According to optB86b-vdW, Ge replacing Si (next to 5 Ni and 4 Pt) in PtNi3Si2 in P4mm (1 in 8) (remark: doubtful: it includes the strain energy of another functional's geometry) has a substitution energy E_sub of 0.69 eV.

At the r²SCAN level, the (100) surface of LiCdPSe4 in I-4 (15.4 Å film) shows a CBM depth below vacuum of 3.90 eV.

At the HSE06 level, Sc2VAsO8 in I-4m2 shows a volume of 11.7 Å³ per atom.

According to PBEsol, the (001) surface of GaO in P41212 (6.7 Å film) has a γ_surf of 1.54 J/m2.